Computed values

- Ga3FeO6 (space group R3): DFT (PBE) (remark: doubtful: it includes the strain energy of another functional's geometry) mixing energy relative to Fe2O3 and Ga2O3 in the R-3c structure -3.731 meV/atom